Computed values

crystal	space group	case	functional	remark	E_vac − E_VBM [eV]
Ca2BN2H	Pnma	(001) surface, ending in Ca over N, from the bulk band edges	DFT-r2SCAN	-	5.10
CrGeSbO₆(110) surface	P4₂nm	outermost layer 3 O, subsurface Cr₂Ge₂Sb₂O₆, from the bulk band edges	DFT-HSE06	-	8.80
RbVO₂(SeO₄)·3H₂O(001) surface	P2₁	outermost layer O, subsurface H, from the bulk band edges	DFT-r2SCAN	-	7.53
Sn₂P₂Se₆(011) surface	P2₁/c	outermost layer Se, subsurface Sn, from the bulk band edges	DFT-HSE06	-	5.70
TmPO4	I41/amd	(100) surface, ending in O over TmPO2, from the bulk band edges	DFT-r2SCAN	4f levels left out	8.12
brownmillerite Sr₂In₂O₅(010) surface	-	outermost layer a half-occupied layer of O, subsurface O, from the bulk band edges	DFT-HSE06	-	6.42
AgGaSeS(010) surface	Cc	outermost layer AgSe, subsurface Ga, from the bulk band edges	DFT-HSE06	-	6.22
As₂Te₃O₁₁(011̄) surface	P1̄	outermost layer Te₃O₈, subsurface 3 O, from the bulk band edges	r2SCAN+rVV10	-	6.85
NaIO₂F₂(110) surface	Cmcm	outermost layer F, subsurface I, 2 O and F, from the bulk band edges	DFT-r2SCAN	-	8.08
InSbS4	Imma	(010) surface, ending in half a plane of SbS2 over S, from the bulk band edges	DFT-HSE06	-	7.14
Cs2In2(Te4O10)(TeO3)2	P-1	(11-1) surface, ending in O over O (out of CsO2), CsO (out of CsO2) and Te, from the bulk band edges	DFT-HSE06	-	6.70
ZnRhF5	C2/c	(11-1) surface, ending in half a plane of Rh over F, from the bulk band edges	DFT-HSE06	-	8.44
Bi₃InMo₂O₁₂(110) surface	C2/c	outermost layer O, subsurface O, Mo, a half-occupied layer of O, O, O, Bi and Bi, from the bulk band edges	DFT-r2SCAN	-	8.34
ZnIn₂Te₃Se(001) surface	P1	outermost layer a half-occupied layer of In, subsurface Te, from the bulk band edges	DFT-HSE06	-	5.60
Na₂CN₂(201̄) surface	C2/m	outermost layer N, subsurface Na, from the bulk band edges	DFT-HSE06	-	5.09
CsZn₂HP₂O₈(111) surface	Cmce	outermost layer a half-occupied layer of Cs, subsurface 2 O, from the bulk band edges	DFT-r2SCAN	-	6.50
mullite-type Bi₂Al₄O₉(010) surface	-	outermost layer Bi (out of BiAl), subsurface 2 O, Al (out of BiAl), O, O, Al₂O, O, O, BiAl, 2 O, 2 O, BiAl and O, from the bulk band edges	DFT-HSE06	-	6.38
Mg2Ti3O8	C2/m	(31-1) surface, ending in O over O and TiO, from the bulk band edges	DFT-r2SCAN	-	7.27
Ba₄YSbO₈(101) surface	Cmmm	outermost layer O, subsurface Ba₄YSbO₆, from the bulk band edges	DFT-HSE06	-	4.70
Zn₄MnTe₅(010) surface	Cm	outermost layer Zn₄MnTe₅, subsurface Zn₄MnTe₅, from the bulk band edges	DFT-HSE06	-	5.75
AgCd₂InSe₄(110) surface	I4̄2m	outermost layer AgInSe₂, subsurface Cd₂Se₂, from the bulk band edges	DFT-HSE06	-	6.03
Ca₁₀Al₆Ge₉(011̄2) surface	R3̄m	outermost layer Al, subsurface Ge, from the bulk band edges	DFT-r2SCAN	-	3.43
beta-B₂O₃(110) surface	-	outermost layer BO, subsurface O, from the bulk band edges	DFT-r2SCAN	-	8.32
ordered Mg₀.₅Cd₀.₅Te(112̄0) surface	P3m1	outermost layer MgCdTe₂, subsurface MgCdTe₂, from the bulk band edges	r2SCAN+rVV10	-	5.73